Task: estimate the r²SCAN result for monoclinic Hf4ZrIn intermetallic in C2/m.
Answer: Fermi-level density of states g(EF) in the presence of SOC 1.04 per eV per atom

Q: What does r²SCAN give for Hf4SeS in P-6m2?
A: The Fermi-level density of states g(EF) in the presence of SOC is 0.41 per eV per atom.

Q: What does r²SCAN give for Sr2CaPd4Sb3 in P-4m2?
A: The Fermi-level density of states g(EF) in the presence of SOC is 0.46 per eV per atom.

Q: What does r²SCAN give for monoclinic magnesium scandium tantalum nitride (MgSc2Ta3N6) in C2/m?
A: The Fermi-level density of states g(EF) in the presence of SOC is 0.26 per eV per atom and the atomization energy per atom with SOC is 6.67 eV/atom.